Calculated properties

Crystal	Symmetry	Case	Theory	Remark	Result
amorphous Ga-Zn mixed oxide with a molar Ga-to-Zn ratio of 1:5	-	O atom (bonded to 1 Ga and 3 Zn; 3.49 Å from the defect) at interstitial H (charge -1; as a hydroxyl; nearest metals Zn at 2.5 Å, Zn at 2.5 Å, Zn at 2.8 Å, Zn at 2.9 Å and Ga at 3.0 Å)	DFT-r2SCAN	not checked against measurements; a learned potential made the glass; metals trap two of the electrons, and in HSE06 such forms are almost never as stable as charge +1; includes a lasting rearrangement of the glass; without the cell's charged background, about 0.2 eV higher per unit of positive charge; with the core hole its sign may differ	O 1s XPS binding energy shift (initial-state approximation) referenced to the mean of all O sites in the defect-free film 0.45 eV; O 1s binding energy shift without final-state effects, relative to the same atom in the absence of the defect 0.13 eV
(101) face of α-cristobalite SiO2 carrying 4.9 NH2 per nm²	-	etch step (*O)3Si(NH2) + H2O(g) → (*O)2Si(NH2)(OH) + *OH (H2O breaking the Si-O back bond), 1.63 nm² cell	HSE06-D3(BJ)//r2SCAN+rVV10	r2SCAN+rVV10 missed its lab check on barriers; the surface is metastable, as it has a lower form	activation barrier relative to the adsorbed reactants 1.75 eV; energy of the transition state with respect to the infinitely separated reactants 1.27 eV; reverse barrier height 1.29 eV
amorphous In-Zn mixed oxide with a molar In-to-Zn ratio of 2:1	-	O atom (bonded to 4 In; 3.68 Å from the defect) at an O vacancy with one H 4.4 Å away (charge -1; as H on metal; the missing O was bonded to 2 In and 2 Zn; the metals nearest to the vacant site are In at 1.8 Å, In at 2.0 Å, Zn at 2.2 Å, Zn at 3.2 Å and In at 3.5 Å)	HSE06 on r2SCAN geometries	such values missed their lab check; a learned potential made the glass; the structure isn't a minimum in HSE06; it may ionize in a larger cell; metals trap two of the electrons, and in HSE06 such forms are almost never as stable as charge +1	C_Q (e²qQ/h) of ¹⁷O 1.92 MHz
reaction Rh(EtCp)(cod)* → Rh(cyclo[C(CHCH3)CHCHCHCH])(cod)* + H* on Rh(211) precovered with 7.3 CO per nm²	-	1.78 nm² cell, cod: 1,5-cyclooctadiene	optB88-vdW//rev-vdW-DF2	the same calculation in rev-vdW-DF2 missed its lab check on clean surfaces' barriers; the barrier may be too high, as the path starts above the reactants' lowest state	intrinsic activation energy of the surface step, from the adsorbed reactant 1.49 eV; E_a,app (from the gas-phase reactant) -0.60 eV; ΔE_TS relative to the clean surface (gas-phase reference for both) 1.98 eV
V_O + S near the interface of a-La2O3 on a-SiO2	-	0.5 Å into the amorphous La2O3 from interface 1	DFT-HSE06	one site in one model; the glass itself may hold the carrier; includes a wider rearrangement of the stack; its depth differs with its charge; this method missed its lab check	E(0/-2) − E_V, with E_V of amorphous La2O3 4.04 eV
reaction Ti(CH3NCH2)(N(CH3)2)Cl2* → Ti(N(CH3)2)Cl2* + CH3NCH2* on Si-terminated C49-TiSi2(021) (axes a < c < b)	-	-	harmonic transition-state theory on RPBE//rev-vdW-DF2	-	log10 of the forward rate coefficient in s⁻¹ at 200 °C 8.2; log10 of the forward rate coefficient in s⁻¹ at 300 °C 9.1; log10 of the forward rate coefficient in s⁻¹ at 400 °C 9.7; log₁₀(k_−1/s⁻¹), reverse step, per site with θ = 1 for each reacting adsorbate, T = 300 °C 6.2
hexagonal La2O3	P-3m1, trigonal	Hf-Hf pair (Hf_La–Hf_La), charge +1, spin 1/2, about C1 symmetry, nucleus: La with 7 O at 2.39 to 2.63 Å, 4.01 Å from the atom with the most spin	PBEsol on HSE06 geometries	this charge is never the stable one	Voronoi atomic spin population ρ 0.008 electrons
CH2CCHNH adsorbed on Al/Cu-terminated θ-CuAl2(101)	-	-	r2SCAN+rVV10//rev-vdW-DF2	the same calculation in rev-vdW-DF2 missed its lab check	formation energy taking CH4(g), NH3(g) and H2(g) as reference states 3.40 eV
a-MgAl2O4	-	one triplet O2 molecule	PBE0-D3(BJ) on r2SCAN+rVV10 geometries	not checked against measurements; a learned potential made the glass; the search can miss sites where the gas takes an electron or reacts; for the intact gas, which may also react with the glass; in some cells the gas is partly an ion, which semilocal DFT favours, or some of the gas's spin passes to the glass, or one of the path's saddles is unconfirmed, so the barrier may be too low, or a lower path may be missing, or what the saddle joins is unconfirmed, or another electronic state may be lower, or the top is approximate, as no saddle converged, or the gas reacts beyond the saddle, or the barrier is only a lower bound for its path	energy barrier for permeation from the gas phase to the highest saddle point on the most favourable path through the glass, median across 5 simulation cells 3.63 eV; migration barrier from the lowest-energy site to the highest saddle point on the most favorable path through the glass, median across 5 simulation cells 2.79 eV
amorphous In-Ga-Zn oxide (In:Ga:Zn = 10:1:1)	-	In atom (bonded to 6 O at 2.08 to 2.35 Å), defect-free, quenched sample 6	r2SCAN with semicore states	such values missed their lab check, which had only other elements; a learned potential made the glass; the sign means little, as η is near 1	quadrupole coupling constant C_Q of ¹¹⁵In -235 MHz
interstitial H in amorphous In2O3 (in cells of 150 atoms)	-	150-atom sample no. 6	HISS + transition-state theory with r2SCAN prefactors	a learned potential made the glass; the activation energy is too high, to judge by measurements on In-Ga-Zn oxides	log10(D [cm²/s]) (q = +1, T = 100 °C) -21.5; log10(D [cm²/s]) (q = +1, T = 200 °C) -17.2; log10(D [cm²/s]) (q = +1, T = 300 °C) -14.3; log10(D [cm²/s]) (q = +1, T = 400 °C) -12.3
AlH(N(CH3)3)* on Al-terminated Ni2Al3(10-11)	-	-	RPBE//rev-vdW-DF2	the same calculation in rev-vdW-DF2 missed its lab check	formation energy relative to Al(s), CH4(g), NH3(g) and H2(g) 2.58 eV
atomic I adsorbed on Ru(0001) precovered with 1.3 dmbd per nm²	-	1.59 nm² cell, dmbd: 2,3-dimethylbutadiene	rev-vdW-DF2	this method missed its lab check on clean surfaces; the clean surface's cell may differ in width	weakening of adsorption relative to the clean surface (positive if weaker) 0.11 eV
amorphous In-Ga oxide (In:Ga = 2:1)	-	In atom (neighbours O at 2.09, 2.09, 2.28, 2.31 and 2.40 Å; H at 1.89 Å; nearest metal Ga at 2.99 Å; 1.89 Å from the defect) at interstitial H (charge -1; as H on metal; nearest metals In at 1.9 Å, In at 2.0 Å, In at 2.3 Å, Ga at 3.2 Å and In at 3.3 Å)	LAK ΔSCF on r2SCAN geometries	not checked against measurements; a learned potential made the glass; usually not the lowest form at this charge; without the cell's charged background, about 0.2 eV higher per unit of positive charge	In 3d BE shift vs. mean In BE of the defect-free film 0.01 eV
α-GaN	-	Sc-vacancy pair (Sc_Ga–v_Ga), charge -1, spin 1, about Cs symmetry, nucleus: Ga with 4 N at 1.88 to 1.97 Å, 3.85 Å from the atom with the most spin	DD-PBE0 on HSE06 geometries	the isotropic part lacks core polarization	⁶⁹Ga isotropic hyperfine coupling -5.39 MHz; anisotropic part (A∥ − a_iso)/2 of the ⁶⁹Ga hyperfine interaction 0.20 MHz
an N vacancy with added F near the interface of Si2N2O on Si(001)	-	0.2 Å into the Si from interface 1	TASK	one site in one model; one charge is only metastable; the same calculation in HSE06 missed its lab check	E(+2/+1) − E_V, with E_V of Si -0.11 eV; E(+2/0) − E_V, with E_V of Si -0.14 eV; E(+1/0) − E_V, with E_V of Si -0.17 eV; E(0/-1) − E_V, with E_V of Si 1.48 eV; E(0/-2) − E_V, with E_V of Si 1.45 eV; E(-1/-2) − E_V, with E_V of Si 1.42 eV
gas-phase ligand exchange NbH3Cp2 + AlCl3 → NbH3CpCl + AlCpCl2	-	-	ωB97M-V//ωB97X-D3(BJ)	not checked against measurements	298 K enthalpy of the transition structure for elementary step 1 of 2 on the singlet PES relative to infinitely separated reactants 74.7 kJ mol⁻¹
substitutionally Ce-doped Zn2SnO4 (P4122) (12.5% of Zn sites, 3.1×10²¹ cm⁻³)	-	periodic array of neutral dopants, site beside 4 O, at the undoped r2SCAN lattice, no spin-orbit coupling	LAK on r2SCAN geometries	not checked against measurements	mean energy of the second-lowest majority-spin Ce f level in the conduction band (above the valence band edge) 4.63 eV; bottom of the second-lowest majority-spin Ce f level in the conduction band (above the valence band edge) 4.33 eV; top of the second-lowest majority-spin Ce f level in the conduction band (above the valence band edge) 4.73 eV; filling of the second-lowest majority-spin Ce f level in the conduction band 0.0 %; share on Ce of the second-lowest majority-spin Ce f level in the conduction band 72 %
6-atom Pd cluster on the bare RuAl(110) surface	-	unreacted with the surface	DFT-PBEsol	the same calculation in r2SCAN+rVV10 missed its lab check	energy of the heaped or upright form relative to the flat-lying form 1.34 eV
extra H atom at an interstitial site near the amorphous Al2O3/amorphous Si3N4 interface	-	1.1 Å into the amorphous Si3N4 from interface 2, bonded to 1 O at charge +1, bonded to 1 Al + 1 Si at charge -1, Fermi level at the VBM of amorphous Si3N4, against H2 molecules	HISS	one site in one model; not checked against measurements	E_f (q = 0) 1.68 eV; E_f (q = -1) 3.13 eV
bare RuO2(110)	-	ordered monolayer of the sulfonic acid C4H10O3S (R-SO3H → RSO3* + H*, R = butyl, H* on a surface anion), 5.1 molecules per nm², 2 per cell	rev-vdW-DF2	not checked against measurements; r2SCAN+rVV10's magnetism here may be an artefact; not every molecule is bonded to the surface; without spin, though the layer may be magnetic	per-molecule reaction energy ΔE_r (from the uncoated surface and gaseous reactant, ΔE_r < 0 favorable) -2.11 eV; reaction energy per unit area relative to the uncoated surface and gas-phase molecules (negative = favorable) -10.8 eV/nm²
Si0.5Ge0.5(100)-(2×1), with one H on each dimer atom, then modified (added O: 6.5 per nm²)	-	recoil ejection of O from the surface, kick along the outward normal to the O atom, which has 1 O-Ge and 1 O-Si bonds to the surface and lies 1.23 Å below the highest atom, 1.22 nm² cell at 0 K, one trajectory after a recoil of 11.4 eV	r2SCAN molecular dynamics	-	height of the O atom above its initial position at 66.72 fs 3.53 Å; height of the O atom above its initial position at 98.32 fs 4.02 Å
TiN(111)/o-Hf0.5Zr0.5O2/TiN(111) heterostructure with extra O at an areal density of 5.6 nm⁻²	-	N on O's site (1.5 Å outside the electrode's outer plane that the polarization points towards; nearest its centre are N at 0.0 Å, Ti at 2.1 Å and Hf at 2.1 Å) in a stack	PBEsol on r2SCAN geometries	atoms' shifts narrowly missed their lab check; one small model of the interface; the oxide has a head-to-head domain wall	initial-state Ti 2p XPS shift produced by the defect at a single atomic site 2.1 Å from its center -0.13 eV; initial-state Hf 4f XPS shift produced by the defect at a single atomic site 2.1 Å from its center -0.44 eV; initial-state Ti 2p XPS shift produced by the defect at a single atomic site 2.2 Å from its center -0.02 eV; initial-state Hf 4f XPS shift produced by the defect at a single atomic site 2.2 Å from its center -0.21 eV; initial-state Ti 2p XPS shift produced by the defect at a single atomic site 2.3 Å from its center 0.00 eV; mean defect-induced chemical shift of the oxygen 1s binding energy (initial state, 2 atoms at 2.8 Å from the defect centre) -0.10 eV
TiSi	Pnma, orthorhombic	interstitial S atom (S_i), under 1 bar each of H2S and H2, if no compound forms	r2SCAN+rVV10 on rescaled r2SCAN geometries	not checked against measurements	log10 of the equilibrium concentration of dissolved S in atoms per host atom at 100 °C -44.1; log10 of the equilibrium concentration of dissolved S in atoms per host atom at 400 °C -25.8; log10 of the equilibrium concentration of dissolved S in atoms per host atom at 800 °C -17.2
F_O in amorphous In-Ga-Zn-O (In:Ga:Zn = 2:1:2)	-	at an O site originally bonded to Ga at 1.90 Å, In at 2.04 Å, In at 2.11 Å, Fermi level at the conduction band minimum, against ½F2 and ½O2	DFT-HSE06	a learned potential made the glass; not checked against measurements; one site in one model	E_f (q = +1) -1.52 eV
Cu	Fm-3m, cubic	random distribution of Re on the Cu sublattice, 2.9 per 100 lattice sites, atoms at rest, averaged over directions	r2SCAN + Kubo-Greenwood on PBEsol geometries	-	residual (zero-temperature) resistivity 37.5 uOhm cm; ρ_res/c (c = defect concentration) 13 μΩ cm per % of sites
Si	Fd-3m	Co on Si's site at the 90° Shockley partial, Burgers vector 1/6⟨112⟩, line along ⟨110⟩, glide plane (111), core structure: glide set, with the double-period reconstruction, one defect per 15.4 Å of line	DFT-r2SCAN	not checked against measurements	Fermi level above the bulk VBM at which the defect at the core changes between charge states 0 and -1 0.26 eV; bulk defect level (+1/0) above E_v 0.19 eV; bulk defect level (0/-1) above E_v 0.49 eV
Si–H bond-breaking reaction of the model silicon cluster SiH(SiH3)(OH)-H with water in the aqueous phase	-	3 further explicit waters, in pure water, associative path	DLPNO-CCSD(T)/CBS//B3LYP-D4 plus ωB97M-V/SMD solvation	this method missed its lab check; in ωB97M-V/SMD it lies below a neighboring minimum, so is no barrier from that side	ΔG(separated reactants → TS1) for Si-O formation with 2 H transfers at 25 °C 103.5 kJ mol⁻¹
reaction Ni(CH2CHCH2)(Cp)* → Ni(Cp)* + CH2CHCH2* on Ni/Si-terminated NiSi(111) precovered with 5.2 Cl per nm²	-	1.16 nm² cell	rev-vdW-DF2	this method missed its lab check on clean surfaces' barriers; the layer rearranges into a higher form than its reference, and a lower one may exist; the search may have missed a lower arrangement of the layer; it binds differently on the clean surface	ΔE_TS relative to the clean surface (gas-phase reference for both) 1.67 eV
wurtzite AlN	P63mc	C on N's site next to S on N's site, charge 0, Cs symmetry	RPBE at r2SCAN's lattice	-	average C–Al bond length over 4 bonds to the defect C 1.894 Å
VC	Fm-3m, cubic	oxygen trapped by the carbon vacancy, O next to 6 V, including the vacancy's formation, O taken from O2 gas, removed C referred to the pure element	DFT-r2SCAN	not checked against measurements; run without spin, though r2SCAN would give the crystal moments	solution energy E_sol excluding zero-point energy -3.39 eV; solution energy E_sol including zero-point energy -3.38 eV
bare Al(111)	-	band of the C-O stretch of CO bonded to Ru (the lower in wavenumber of 2 such; one mode per cell) at the reacting site after the step Ru(dmbd)(CO)3 → Ru(dmbd)(CO)2* + CO* (dmbd = 2,3-dimethylbutadiene), 1.1 nm² cell	r2SCAN+rVV10	the product may have lower forms	average bond length for the stretching mode 1.158 Å; Cartesian interatomic force constant along the bond 92.8 eV/Å²